Computed values

| Formula | Symmetry | Case | Theory | Remark | Work function Φ [eV] | observed |
|---|---|---|---|---|---|---|
| PdPt3 | P63/mmc | (10-10) surface plane, 9.4 Å thick film | DFT (r2SCAN) | - | 5.44 | - |
| AlMgY | P63/mmc | (10-10) surface plane, 4.4 Å thick film | DFT (r2SCAN) | - | 3.10 | - |
| CrMoW | P3m1 | (11-20) surface plane, 8.6 Å thick film | HSEsol+SOC | - | 4.91 | - |
| Ru2CoAl2 | I4/mmm | (001) surface, 21.1 Å film | hybrid DFT (HSE06) | - | 3.26 | - |
| AuGeLaZn2 | I4mm | (1 0 0) surface plane, 4.2 Å thick film | DFT-PBEsol | - | 4.04 | - |
| MnPd4Cu4 | - | (110) film, about 11 Å thick (on the ordered crystal's own axes), with Au for the outermost Cu | DFT (r2SCAN) | - | 5.00 | - |
| C2Hf3Sn2Zr | P3m1 | (11-20) surface plane, 5.0 Å thick film | hybrid DFT (HSE06) | - | 3.36 | - |
| GeNiTa2 | P21/m | (0 0 1) surface plane, 13.1 Å thick film | hybrid DFT (HSE06) | - | 3.92 | - |
| Al2Hf3 | - | slab cut parallel to the (100) plane, thickness ≈ 11 Å | hybrid DFT (HSE06) | - | 3.83 | - |
| MoSi2-type AlAu2 | - | (1 0 0) surface plane, 8.3 Å thick film | DFT (LDA) | - | 4.81 | - |
| Y4PtIn3 | P4/mmm | (110) surface, 12.5 Å film | hybrid DFT (HSE06) | - | 3.50 | - |
| 4H-Ag | P63/mmc | (10-11) surface, 9.0 Å film | DFT (r2SCAN) | doubtful | 4.34 | Ag (phase not stated): work function = 4.64 eV (one particular crystal face) |
| TiNb3 | Fm-3m | (110) surface, 18.4 Å film | DFT (r2SCAN) | - | 4.56 | - |
| LaNi2ScSn2 | P-3m1 | (10-10) surface plane, 3.8 Å thick film | hybrid DFT (HSE06) | - | 4.22 | - |
| MgRh2W | P4/mmm | (1 1 0) surface plane, 8.1 Å thick film | DFT (r2SCAN) | - | 4.59 | - |
| Hf2RuSi2 | P4/mbm | (1 0 0) surface plane, 18.8 Å thick film | HSE12s | - | 4.16 | - |
| CoNi2Al2 | - | (001) film, about 7 Å thick (on the ordered crystal's own axes), with Pt for the outermost Ni | PBEsol+SOC | - | 5.48 | - |
| Rh2Ti | Pnma | (0 1 0) surface plane, 8.2 Å thick film | r²SCAN+SOC | - | 4.42 | - |
| CsCl-type AlOs | - | (1 1 0) surface plane, 6.4 Å thick film | DFT (LDA) | - | 5.14 | - |
| Fe3Pt | P63/mmc | (0001) surface, 10.6 Å film | DFT (r2SCAN) | - | 5.02 | - |
| Y3Ni | Pnma | (100) surface, 10.2 Å film | DFT (r2SCAN) | - | 2.75 | - |
| BaPtSi3 | I4mm | (100) surface, 11.0 Å film | GAM | - | 3.39 | - |
| TiIr5 | Cmmm | (010) surface, 11.6 Å film | optPBE-vdW | - | 5.21 | - |
| Co8Sn | I4/mmm | (1 0 1) surface plane, 9.7 Å thick film | DFT-PBEsol | - | 4.42 | - |
| Ni3Ta2 | P4/nmm | (1 1 0) surface plane, 4.4 Å thick film | DFT (r2SCAN) | - | 4.60 | - |
| Ir5W4Zn | P4/mmm | (1 0 1) surface plane, 11.0 Å thick film | DFT (r2SCAN) | - | 4.47 | - |
| Co5Cu2 | R-3m | (11-20) surface plane, 3.7 Å thick film | r²SCAN+rVV10 | - | 4.39 | - |
| Ir3Co | P-6m2 | (11-20) surface, 6.7 Å film | DFT-PBEsol | - | 4.91 | - |
| C2MoSc | P63/mmc | (11-20) surface plane, 4.7 Å thick film | hybrid DFT (HSE06) | - | 4.00 | - |
| PdNiZnIn | F-43m | (110) surface, 6.5 Å film | vdW-DF-cx | - | 4.73 | - |
| Hf3VTe8 | R-3m | sheet, 2 layers | HSE06+D3(BJ) | doubtful: this k-mesh is coarse for a metal | 5.21 | - |
| InPd | P213 | (0 0 1) surface plane, 5.2 Å thick film | DFT (r2SCAN) | - | 4.45 | - |